Calculated properties

According to harmonic transition-state theory on r2SCAN+rVV10//rev-vdW-DF2, the reaction Ru(Me-amd)2(CO)2* → Ru(Me-amd)(CO)2* + Me-amd* on Ru(0001) precovered with 10.1 H per nm² (1.59 nm² cell, Me-amd: N,N'-dimethylacetamidinate) (remark: the same calculation in rev-vdW-DF2 missed its lab check on clean surfaces' barriers; the search may have missed a lower arrangement of the layer; DFT didn't follow the whole path; may be too fast, as any rise to the separated fragments isn't counted) has a log10 of the forward rate constant in s⁻¹ (200 °C) of 10.3, a log10 of the forward rate constant in s⁻¹ (300 °C) of 10.9, a log10 of the forward rate constant in s⁻¹ (400 °C) of 11.2 and a log10 of the reaction probability per collision from the gas (300 °C, if the layer doesn't block it) of 0.0.
At the harmonic transition-state theory on r2SCAN+rVV10//rev-vdW-DF2 level, scission of Al(CH₃)₂Cl₂* into Al(CH₃)₂Cl* and Cl* on γ-TiAl(110) terminated by Al (remark: the same calculation in rev-vdW-DF2 missed its lab check on barriers; no saddle was found on the path; the slab's lower magnetic state isn't used) shows a log10 of the forward rate constant in s⁻¹ (200 °C) of 7.8, a log10 of the forward rate constant in s⁻¹ (300 °C) of 8.5, a log10 of the forward rate constant in s⁻¹ (400 °C) of 9.0 and a log10 of the backward rate constant in s⁻¹ (300 °C, per site at unit coverages) of 8.1.
According to harmonic transition-state theory on r2SCAN+rVV10//rev-vdW-DF2, Ni/Si-terminated NiSi(111): SiH₂OC(CH₃)(CHC(CH₃)(O))* -> acac* + SiH₂* (acac: acetylacetonate) (remark: the same calculation in rev-vdW-DF2 missed its lab check on barriers; a lower path, on which other bonds change too, may exist) has a log10 of the forward rate constant in s⁻¹ (200 °C) of 2.2, a log10 of the forward rate constant in s⁻¹ (300 °C) of 4.3, a log10 of the forward rate constant in s⁻¹ (400 °C) of 5.8 and a log10 of the backward rate constant in s⁻¹ (300 °C, per site at unit coverages) of 2.7.
At the harmonic transition-state theory on optB88-vdW//rev-vdW-DF2 level, the surface reaction SiH₃SiH₂SiH₂(a) → SiH₃SiH₂(a) + SiH₂(a) over Ni-terminated Ni₂Si(100) (δ phase, axes b < a < c) (remark: the same calculation in rev-vdW-DF2 missed its lab check on barriers; an adsorbate has partly split; only an estimate, as no saddle converged) shows a log10 of the forward rate constant in s⁻¹ (200 °C) of 5.7, a log10 of the forward rate constant in s⁻¹ (300 °C) of 7.1 and a log10 of the forward rate constant in s⁻¹ (400 °C) of 8.0.
According to harmonic transition-state theory on r2SCAN+rVV10//rev-vdW-DF2, the dissociation of adsorbed CHCH(CH)O into adsorbed CHCH(C)O and H on Ir(211) (remark: the same calculation in rev-vdW-DF2 missed its lab check on barriers) has a log10 of the forward rate constant in s⁻¹ (200 °C) of 6.3, a log10 of the forward rate constant in s⁻¹ (300 °C) of 7.6, a log10 of the forward rate constant in s⁻¹ (400 °C) of 8.4 and a log10 of the backward rate constant in s⁻¹ (300 °C, per site at unit coverages) of 5.0.
At the harmonic transition-state theory on rev-vdW-DF2 level, the reaction Ru(Me-amd)2(CO)* → Ru(Me-amd)(CO)* + Me-amd* on Ru/Si-terminated CsCl-type RuSi(110) (Me-amd: N,N'-dimethylacetamidinate) (remark: this method missed its lab check on barriers) shows a log10 of the forward rate constant in s⁻¹ (200 °C) of 6.6, a log10 of the forward rate constant in s⁻¹ (300 °C) of 7.8, a log10 of the forward rate constant in s⁻¹ (400 °C) of 8.6 and a log10 of the backward rate constant in s⁻¹ (300 °C, per site at unit coverages) of 4.2.
At the harmonic transition-state theory on optB88-vdW//rev-vdW-DF2 level, the dissociation of adsorbed CCHCHC into adsorbed CCHCC and H on Co(0001) (remark: the same calculation in rev-vdW-DF2 missed its lab check on barriers) shows a log10 of the forward rate constant in s⁻¹ (200 °C) of -0.7, a log10 of the forward rate constant in s⁻¹ (300 °C) of 1.8, a log10 of the forward rate constant in s⁻¹ (400 °C) of 3.5 and a log10 of the backward rate constant in s⁻¹ (300 °C, per site at unit coverages) of 4.3.
According to harmonic transition-state theory on optB88-vdW//rev-vdW-DF2, the reaction Ti(CH3CH(CH3)O)2(NH3)* → Ti(CH3CH(CH3)O)2* + NH3* on N/Ti-terminated TiN(100) (remark: the same calculation in rev-vdW-DF2 missed its lab check on barriers) has a log10 of the forward rate constant in s⁻¹ (200 °C) of 7.4, a log10 of the forward rate constant in s⁻¹ (300 °C) of 8.3, a log10 of the forward rate constant in s⁻¹ (400 °C) of 8.9 and a log10 of the backward rate constant in s⁻¹ (300 °C, per site at unit coverages) of 8.2.